Within MACE-MPA-0+D3(BJ) (machine-learned potential), As2SSe2 (R-3m, No. 166) is found to have a C44 of 7.68 GPa and a Poisson's ratio νH in the Hill approximation of 0.316.
the Mo-Pd compound MoPd8 (I4/mmm, No. 139) was studied in EAM (force field), where its C44 equals 60.78 GPa, its Poisson's ratio νH in the Hill approximation equals 0.393, its polycrystalline longitudinal sound velocity equals 4.395 km s⁻¹, its transverse acoustic velocity vT in polycrystalline form equals 1.846 km s⁻¹ and its elastic Debye temperature θD equals 251.6 K.
the sodium bismuth sulfide Na3BiS4 (I-42m, No. 121) was studied in PET-OMAD-S (machine-learned potential), where its C44 equals 8.28 GPa, its Poisson's ratio νH in the Hill approximation equals 0.387, its polycrystalline longitudinal sound velocity equals 3.264 km s⁻¹, its transverse acoustic velocity vT in polycrystalline form equals 1.399 km s⁻¹ and its elastic Debye temperature θD equals 152.3 K.
SrPt2SiAl (I-4m2, No. 119) was studied in MACE-MPA-0 (machine-learned potential), where its C44 equals 41.62 GPa, its Poisson's ratio νH in the Hill approximation equals 0.356, its polycrystalline longitudinal sound velocity equals 3.695 km s⁻¹, its transverse acoustic velocity vT in polycrystalline form equals 1.748 km s⁻¹ and its elastic Debye temperature θD equals 217.1 K.
the magnesium cadmium zinc oxide MgCdZnO3 (P6_3mc, No. 186) was studied in PET-OMAD-S (machine-learned potential), where its C44 equals 29.73 GPa, its Poisson's ratio νH in the Hill approximation equals 0.370, its polycrystalline longitudinal sound velocity equals 5.524 km s⁻¹, its transverse acoustic velocity vT in polycrystalline form equals 2.512 km s⁻¹ and its elastic Debye temperature θD equals 356.8 K.
Within PET-OMat-S (machine-learned potential), TiV5Sn2 (P-4m2) is found to have a C44 of 17.28 GPa, a Poisson's ratio νH in the Hill approximation of 0.404, a polycrystalline longitudinal sound velocity of 4.840 km s⁻¹, a transverse acoustic velocity vT in polycrystalline form of 1.940 km s⁻¹ and an elastic Debye temperature θD of 261.0 K.
the silver copper scandium sulfide AgCuSc2S4 (I-42m, No. 121) was studied in SevenNet-l3i5 (machine-learned potential), where its C44 equals 15.10 GPa, its Poisson's ratio νH in the Hill approximation equals 0.399, its polycrystalline longitudinal sound velocity equals 4.684 km s⁻¹, its transverse acoustic velocity vT in polycrystalline form equals 1.922 km s⁻¹ and its elastic Debye temperature θD equals 227.7 K.
the zirconium ruthenium nitride Zr2RuN3 (P-3m1, No. 164) was studied in PET-OMat-S (machine-learned potential), where its C44 equals 157.9 GPa, its Poisson's ratio νH in the Hill approximation equals 0.277, its polycrystalline longitudinal sound velocity equals 7.435 km s⁻¹, its transverse acoustic velocity vT in polycrystalline form equals 4.130 km s⁻¹ and its elastic Debye temperature θD equals 612.2 K.
TaMoRu3Ir3 (P-6m2) was studied in PET-OMAD-S (machine-learned potential), where its C44 equals 143.9 GPa, its Poisson's ratio νH in the Hill approximation equals 0.281, its polycrystalline longitudinal sound velocity equals 5.569 km s⁻¹, its transverse acoustic velocity vT in polycrystalline form equals 3.074 km s⁻¹ and its elastic Debye temperature θD equals 421.1 K.
Within r2SCAN, chalcopyrite CuBS2 is found to have a C44 of 87.49 GPa, a Poisson's ratio νH in the Hill approximation of 0.263, a polycrystalline longitudinal sound velocity of 7.253 km s⁻¹, a transverse acoustic velocity vT in polycrystalline form of 4.112 km s⁻¹ and an elastic Debye temperature θD of 564.1 K.
K2Li2SeTe (P4mm, No. 99) was studied in PET-MAD-S 1.6 (machine-learned potential), where its C44 equals 12.39 GPa, its Poisson's ratio νH in the Hill approximation equals 0.239, its polycrystalline longitudinal sound velocity equals 3.746 km s⁻¹, its transverse acoustic velocity vT in polycrystalline form equals 2.192 km s⁻¹ and its elastic Debye temperature θD equals 241.1 K.
the Sr-La-Pd-Pt compound Sr2La4Pd3Pt3 (I4/mmm, No. 139) was studied in PET-MAD-S 1.6 (machine-learned potential), where its C44 equals 11.06 GPa, its Poisson's ratio νH in the Hill approximation equals 0.373, its polycrystalline longitudinal sound velocity equals 3.022 km s⁻¹, its transverse acoustic velocity vT in polycrystalline form equals 1.359 km s⁻¹ and its elastic Debye temperature θD equals 157.2 K.
the Ti-Pd-Ag compound Ti2Pd3Ag (P4mm, No. 99) was studied in MACE-MPA-0 (machine-learned potential), where its C44 equals 67.17 GPa and its Poisson's ratio νH in the Hill approximation equals 0.355.
Hf3ZrAl2 (P-3m1) was studied in MACE-MPA-0 (machine-learned potential), where its C44 equals 68.91 GPa, its Poisson's ratio νH in the Hill approximation equals 0.275, its polycrystalline longitudinal sound velocity equals 4.616 km s⁻¹, its transverse acoustic velocity vT in polycrystalline form equals 2.570 km s⁻¹ and its elastic Debye temperature θD equals 314.3 K.
Within PET-OMAD-S (machine-learned potential), hexagonal RhB is found to have a C44 of 141.6 GPa, a Poisson's ratio νH in the Hill approximation of 0.312, a polycrystalline longitudinal sound velocity of 6.910 km s⁻¹, a transverse acoustic velocity vT in polycrystalline form of 3.609 km s⁻¹ and an elastic Debye temperature θD of 559.7 K.
Within SevenNet-l3i5 (machine-learned potential), the Sr-Pd-In compound SrPdIn (P-6m2, No. 187) (remark: doubtful: it relaxed to a cell whose proportions differ from the given one's by over 8%) is found to have a C44 of 17.58 GPa and a Poisson's ratio νH in the Hill approximation of 0.349.
Within PBEsol, BeCu2SnS4 (I-42m) is found to have a C44 of 46.98 GPa, a Poisson's ratio νH in the Hill approximation of 0.317, a polycrystalline longitudinal sound velocity of 5.436 km s⁻¹, a transverse acoustic velocity vT in polycrystalline form of 2.811 km s⁻¹ and an elastic Debye temperature θD of 357.8 K.
Within SevenNet-0 (machine-learned potential), the hafnium zinc gallium oxide Hf4ZnGaO2 (P-6m2, No. 187) is found to have a C44 of 89.38 GPa, a Poisson's ratio νH in the Hill approximation of 0.313, a polycrystalline longitudinal sound velocity of 4.629 km s⁻¹, a transverse acoustic velocity vT in polycrystalline form of 2.417 km s⁻¹ and an elastic Debye temperature θD of 323.1 K.
Zr3V2CN4 (P3m1) was studied in PET-OMat-S (machine-learned potential), where its C44 equals 80.84 GPa, its Poisson's ratio νH in the Hill approximation equals 0.282, its polycrystalline longitudinal sound velocity equals 7.789 km s⁻¹, its transverse acoustic velocity vT in polycrystalline form equals 4.291 km s⁻¹ and its elastic Debye temperature θD equals 640.0 K.
the barium magnesium arsenide BaMgAs2 (P-6m2, No. 187) was studied in SevenNet-0 (machine-learned potential), where its C44 equals 8.47 GPa, its Poisson's ratio νH in the Hill approximation equals 0.358, its polycrystalline longitudinal sound velocity equals 3.499 km s⁻¹, its transverse acoustic velocity vT in polycrystalline form equals 1.643 km s⁻¹ and its elastic Debye temperature θD equals 180.6 K.
GaAlSe2 (P-6m2) was studied in PET-OMAD-S+D3(BJ) (machine-learned potential), where its C44 equals 14.28 GPa and its Poisson's ratio νH in the Hill approximation equals 0.253.
Within Stillinger-Weber (force field), the mercury zinc selenide HgZnSe2 (P3m1, No. 156) is found to have a C44 of 18.19 GPa, a Poisson's ratio νH in the Hill approximation of 0.328, a polycrystalline longitudinal sound velocity of 3.593 km s⁻¹, a transverse acoustic velocity vT in polycrystalline form of 1.817 km s⁻¹ and an elastic Debye temperature θD of 206.6 K.
Within PET-OMat-S (machine-learned potential), TiTaCN (P31m, No. 157) is found to have a C44 of 113.2 GPa, a Poisson's ratio νH in the Hill approximation of 0.289, a polycrystalline longitudinal sound velocity of 6.377 km s⁻¹, a transverse acoustic velocity vT in polycrystalline form of 3.474 km s⁻¹ and an elastic Debye temperature θD of 511.1 K.
Within SevenNet-0 (machine-learned potential), the Sr-Mg-Ga compound SrMgGa3 (I-4m2, No. 119) is found to have a C44 of 11.34 GPa, a Poisson's ratio νH in the Hill approximation of 0.375, a polycrystalline longitudinal sound velocity of 3.377 km s⁻¹, a transverse acoustic velocity vT in polycrystalline form of 1.511 km s⁻¹ and an elastic Debye temperature θD of 179.5 K.